First-principles data

At the r2SCAN ΔSCF level, a Zn atom (with a share of the trapped electrons; neighbours O at 1.91, 1.99 and 1.99 Å; nearest metal In at 2.62 Å; 4.74 Å from the defect) at interstitial H (charge -1; as a hydroxyl; nearest metals Zn at 2.3 Å, Zn at 2.5 Å, Zn at 2.7 Å, In at 2.7 Å and In at 2.7 Å) in In-Zn-O in the amorphous phase (In:Zn at. ratio 1:3) (remark: not checked against measurements; a learned potential made the glass; it may ionize in a larger cell; metals trap two of the electrons, and in HSE06 such forms are almost never as stable as charge +1; without the cell's charged background, about 0.2 eV higher per unit of positive charge) shows a core-electron binding energy shift ΔCEBE of Zn 2p from the Zn mean in the defect-free film of 0.02 eV.

According to LAK ΔSCF on r2SCAN geometries, a Zn atom (neighbours O at 1.89, 1.92, 2.01 and 2.04 Å; nearest metal Zn at 3.01 Å; 2.33 Å from the defect) at interstitial H (charge +1; as a hydroxyl; nearest metals Zn at 2.3 Å, Zn at 2.4 Å, Ga at 2.5 Å, Zn at 2.5 Å and Zn at 2.5 Å) in Ga-Zn-O in the amorphous phase (Ga:Zn at. ratio 1:2) (remark: not checked against measurements; a learned potential made the glass; without the cell's charged background, about 0.2 eV higher per unit of positive charge) has a core-electron binding energy shift ΔCEBE of Zn 2p from the Zn mean in the defect-free film of 0.27 eV.

According to LAK ΔSCF on r2SCAN geometries, a Zn atom (neighbours O at 1.87, 1.92 and 1.93 Å; nearest metal Ga at 3.01 Å; 2.61 Å from the defect) at an O vacancy (charge +2; the missing O was bonded to 2 Ga and 1 Zn; nearest metals Zn at 2.6 Å, Zn at 3.0 Å, Ga at 3.1 Å, Ga at 3.2 Å and Ga at 3.6 Å) in amorphous Ga-Zn oxide (Ga:Zn = 2:1) (remark: not checked against measurements; a learned potential made the glass; without the cell's charged background, about 0.2 eV higher per unit of positive charge) has a core-electron binding energy shift ΔCEBE of Zn 2p from the Zn mean in the defect-free film of 1.01 eV.

At the HSE06 ΔSCF on r2SCAN geometries level, a Zn atom (with a share of the trapped electrons; neighbours O at 1.95, 1.97 and 2.12 Å; nearest metal Zn at 2.60 Å; 1.74 Å from the defect) at an O vacancy (charge 0; the missing O was bonded to 4 Zn; nearest metals Zn at 1.5 Å, Zn at 1.6 Å, Zn at 1.7 Å, Zn at 2.9 Å and Zn at 3.2 Å) in amorphous In-Ga-Zn oxide (In:Ga:Zn = 5:1:6) (remark: not checked against measurements; a learned potential made the glass) shows a core-electron binding energy shift ΔCEBE of Zn 2p from the Zn mean in the defect-free film of -0.31 eV.